First-principles data

At the r²SCAN+rVV10 level, Rb4Ce3PaS8 in R-3m shows a total magnetic moment per atom of 0.31 μB/atom.
At the r2SCAN meta-GGA level, sodium manganese tin sulfide (Na₂MnSn₂S₆) in C2/m shows a total magnetic moment per atom of 0.00 μB/atom.
According to r²SCAN+U, manganese indium oxide (Mn₂InO₅) in Cmcm has a total magnetic moment per atom of 0.00 μB/atom.
According to r²SCAN+rVV10, cesium sodium uranium selenide (Cs₃NaU₂Se₆) in C2/m has a total magnetic moment per atom of 0.33 μB/atom.
At the r2SCAN meta-GGA level, Sc₆RuIn₂ intermetallic in P6̄2m shows a total magnetic moment per atom of 0.18 μB/atom.
According to r2SCAN meta-GGA, strontium thorium uranium nitride (Sr₃Th₂UN₆) in C2/m has a total magnetic moment per atom of 0.00 μB/atom.
According to r2SCAN meta-GGA, lanthanum cobalt telluride (La₂Co₂Te) in P6₃/mmc has a total magnetic moment per atom of 0.45 μB/atom.
At the r2SCAN meta-GGA level, Sr₆IrAg intermetallic in P3̄1c shows a total magnetic moment per atom of 0.03 μB/atom.